formula & functional & favored charge state with the Fermi energy at the gap centre [e] & most positive stable charge state [e] & minimum stable defect charge q_min [e] \\
\hline
an adatom of Au on free-standing monolayer h-BN & HSE & 0.00 & 1 & -1 \\
Sb adatom defect in free-standing monolayer MoSe2 (2H phase) & HSE & 0.00 & 1 & 0.00 \\